Computed values

crystal	space group	functional	result
LaHgO2Cl	P21/m	r²SCAN	per-atom electron population of the occupied La(5d) states 1.1; La 5d-band center vs. VBM (occupied states) -2.25 eV; per-atom electron population of the occupied La(4f) states 0.2; La 4f-band center vs. VBM (occupied states) -1.27 eV; per-atom electron population of the occupied Hg(5d) states 9.7; Hg 5d-band center vs. VBM (occupied states) -5.58 eV
monoclinic K3ZnB5O10	P21/c, No. 14	r²SCAN	per-atom electron population of the occupied O(2p) states 5.0; O 2p-band center vs. VBM (occupied states) -2.74 eV
cubic V6NiSb	Pm-3, No. 200	r²SCAN	per-atom electron population of the occupied Sb(5p) states 3.7; occupied Sb 5p band center relative to the Fermi level -4.76 eV
orthorhombic BiRh(SeO3)3	P212121, No. 19	r²SCAN	per-atom electron population of the occupied Bi(6s) states 1.8; Bi 6s-band center vs. VBM (occupied states) -9.28 eV; per-atom electron population of the occupied Bi(6p) states 1.2; Bi 6p-band center vs. VBM (occupied states) -4.80 eV; per-atom electron population of the occupied Rh(4d) states 7.2; Rh 4d-band center vs. VBM (occupied states) -2.03 eV
tetragonal HfVN	P4/nmm, No. 129	r²SCAN	per-atom electron population of the occupied Hf(5d) states 2.5; occupied Hf 5d band center relative to the Fermi level -3.80 eV; per-atom electron population of the occupied V(3d) states 3.9; occupied V 3d band center relative to the Fermi level -1.54 eV; per-atom electron population of the occupied N(2p) states 4.1; occupied N 2p band center relative to the Fermi level -5.43 eV
monoclinic LaCu2As2O4Te2	C2/m, No. 12	r²SCAN	per-atom electron population of the occupied Te(5s) states 1.8; occupied Te 5s band center relative to the Fermi level -11.44 eV; per-atom electron population of the occupied Te(5p) states 4.5; occupied Te 5p band center relative to the Fermi level -2.89 eV
YNbON2	P1	r²SCAN	per-atom electron population of the occupied N(2p) states 4.1; N 2p-band center vs. VBM (occupied states) -2.23 eV
cubic Eu3HgO	Pm-3m, No. 221	r2SCAN+rVV10	per-atom electron population of the occupied O(2p) states 4.8; occupied O 2p band center relative to the Fermi level -4.84 eV